{"formula": "GaMe3 adsorbed on Si(100)-(2×1), with one Br on each dimer atom", "case": "coverage 0.85 per nm², intact", "xc": "r2SCAN+rVV10", "remark": "at best metastable, as a reacted form is lower in r2SCAN+rVV10", "shortest nonbonded distance from adsorbate Ga to surface Br [Å]": 3.20, "largest change in Ga-C bond length on adsorption [Å]": 0.011}